Zn3Te2Se [Cc]
functional: r²SCAN+rVV10 and r²SCAN
C11: 98.9 GPa
C12: 39.3 GPa
C13: 32.4 GPa
C22: 98.6 GPa
C23: 32.7 GPa
C33: 105 GPa

SrHfSi2O7 [C2, monoclinic]
functional: r²SCAN
C11: 297 GPa
C12: 88.1 GPa
C13: 106 GPa
C22: 196 GPa
C23: 124 GPa
C33: 222 GPa

ZnSiAsP [Cc, monoclinic]
functional: r²SCAN
C11: 164 GPa
C12: 29.2 GPa
C13: 62.1 GPa
C22: 164 GPa
C23: 62.2 GPa
C33: 133 GPa

Hf2Ru3Sb2 [R3m, rhombohedral]
functional: r²SCAN
C11: 322 GPa
C12: 126 GPa
C13: 124 GPa
C33: 301 GPa
C44: 91.7 GPa
C14: 4.5 GPa

Mg2TiSnO6 [R3]
functional: r²SCAN
C15: -5.8 GPa

Al5P3S3 [Pmm2]
functional: r²SCAN
C11: 138 GPa
C12: 15.5 GPa
C13: 41.6 GPa
C22: 123 GPa
C23: 38.5 GPa
C33: 88.5 GPa

Sn4Se3S [Pm, monoclinic]
functional: r²SCAN+rVV10 and r²SCAN
C46: 0.0 GPa

BaYCuFeO5 [P4mm, tetragonal]
functional: PBEsol+U
C11: 266 GPa
C12: 159 GPa
C13: 69.7 GPa
C33: 133 GPa
C44: 49.8 GPa
C66: 120 GPa

NbIrSn [F-43m, cubic]
functional: r²SCAN
C11: 285 GPa
C12: 139 GPa
C44: 82.3 GPa

MgMn4O8 [Pc]
functional: r²SCAN+U and HSE06
C11: 219 GPa
C12: 73.6 GPa
C13: 111 GPa
C22: 220 GPa
C23: 110 GPa
C33: 183 GPa

Ga2SiTe [I-42d, tetragonal]
functional: r²SCAN+rVV10 and r²SCAN
C11: 92.4 GPa
C12: 43.3 GPa
C13: 42.3 GPa
C33: 96.1 GPa
C44: 45.0 GPa
C66: 44.8 GPa

CaCoTeO6 [C2, monoclinic]
functional: r²SCAN+U and HSE06
C11: 275 GPa
C12: 107 GPa
C13: 64.0 GPa
C22: 269 GPa
C23: 62.0 GPa
C33: 134 GPa

MgCdSe2 [Cm, monoclinic]
functional: r²SCAN+rVV10 and r²SCAN
C44: 20.6 GPa
C55: 16.7 GPa
C66: 11.5 GPa
C15: 2.5 GPa
C25: 5.5 GPa
C35: -8.4 GPa

SD-Li2PO2N
functional: r²SCAN
C44: 86.0 GPa
C55: 54.5 GPa
C66: 39.5 GPa

Al4GeS7 [Pmn2_1, orthorhombic]
functional: r²SCAN
C11: 52.8 GPa
C12: 19.0 GPa
C13: 7.4 GPa
C22: 56.4 GPa
C23: 8.1 GPa
C33: 55.6 GPa

Ba3SrSi2 [Pmc2_1, orthorhombic]
functional: r²SCAN
C11: 42.6 GPa
C12: 15.8 GPa
C13: 15.2 GPa
C22: 44.5 GPa
C23: 16.6 GPa
C33: 34.0 GPa

MgCdTeSe [Cc, monoclinic]
functional: r²SCAN+rVV10 and r²SCAN
C46: 0.0 GPa

BaGaAlO4 [C2, monoclinic]
functional: r²SCAN
C11: 123 GPa
C12: 64.0 GPa
C13: 49.8 GPa
C22: 118 GPa
C23: 50.1 GPa
C33: 138 GPa

MnTi2GeO6 [R3]
functional: r²SCAN+U and HSE06
C15: 2.5 GPa

InAl2As3 [Cc, monoclinic]
functional: r²SCAN+rVV10 and r²SCAN
C44: 34.2 GPa
C55: 33.9 GPa
C66: 42.4 GPa
C15: 11.9 GPa
C25: -11.8 GPa
C35: 0.1 GPa

Ba3B6O11(OH)2 [Pc]
functional: r²SCAN
C44: 33.5 GPa
C55: 38.1 GPa
C66: 33.0 GPa
C15: 0.2 GPa
C25: 10.2 GPa
C35: 5.1 GPa

GaWMoO6 [Pc, monoclinic]
functional: r²SCAN+U and HSE06
C46: 2.5 GPa

PON [I212121]
functional: r²SCAN
C44: 62.2 GPa
C55: 71.0 GPa
C66: 52.8 GPa

TiFeRhAl [F-43m]
functional: r²SCAN
C11: 395 GPa
C12: 121 GPa
C44: 133 GPa